MVS run on ScAl₂ intermetallic (space group P6₃/mmc) finished: density of states within about 0.4 eV of the Fermi level = 0.503 states/eV per atom
HSE06 run on RbCrCl3 (space group P-1), neutral Cr vacancy (4-fold site), 30-atom cell (remark: not the ground state) finished: calculated gap between filled and empty levels = 2.238 eV, net spin moment of the cell = 18 μB, largest spin moment on one atom = 3.608 μB
SevenNet-l3i5 (machine-learned potential) run on MgCeNi4 (space group F-43m), Fe substituting for Ni, 1 in 32 finished: substitution energy = 0.54 eV
PBEsol run on Ge2 Ir1 La1 Si1 (space group I4mm) finished: volume = 18.9 Å³ per atom
HISS run on Sr₂Pb intermetallic (space group Pnma), (001) facet, 10.1 Å thick film finished: ionization potential = 2.69 eV
HSE06 run on Sr2Zr2Sb2OF2 (space group I4/mmm), (100) surface, 6.5 Å film (remark: doubtful: it includes the strain energy of another functional's geometry) finished: surface energy = 1.00 J/m²
PBEsol+DMFT run on 1T-PtS₂ (space group P3̄m1), substitutional cobalt impurity at the platinum site, Co doping level: 11.1% finished: largest lasting moment of a d shell in the paramagnet = 0.048 μB, largest instantaneous moment of a d shell = 1.281 μB
TM run on SiGe (space group P63mc), neutral Si vacancy (site 1 of 3), 36-atom cell (remark: doubtful: the moment doesn't fit the electron count, so bands are partly filled on this k-mesh) finished: calculated gap between filled and empty levels = 0.000 eV
LDA run on Ba1 Se3 Si1 (space group C2/m), (001) facet, 21.3 Å thick film finished: ionization potential = 5.16 eV
r²SCAN+D3(BJ) run on Cd4 Se1 Te3 (space group Pm), neutral cadmium-on-tellurium antisite defect (site 3 of 6), relative to the pure elements, supercell of 32 atoms finished: defect formation energy = 3.24 eV
HSE06+D3 run on In4 S1 Se3 (space group P2/m), two-dimensional structure, 1L finished: mean electron mass = 0.20 electron masses
HISS run on CuPt-type PdAg, neutral vacant silver site, simulation box of 32 atoms finished: density of states within about 0.4 eV of the Fermi level = 0.316 states/eV per atom
OFR2 run on CrIr₇ intermetallic (space group Fm3̄m), substitutional palladium impurity at the iridium site (next to 12 Ir), 1 of 28 replaced (remark: doubtful) finished: net spin moment of the cell = 7.397 μB
EAM (force field) run on Pt5NiCu6 (space group Immm), (001) surface, 5.7 Å film finished: surface energy = 2.52 J/m²
r2SCAN run on rhombohedral BiAlO3 (space group R3c), Ta substituting for Bi, 1 in 8 (remark: doubtful: two programs disagree under PBEsol) finished: substitution energy = 0.14 eV
HSE06 run on calcium oxide (CaO₂) (space group Immm), (001) facet, 6.8 Å thick film finished: calculated smallest direct gap = 3.957 eV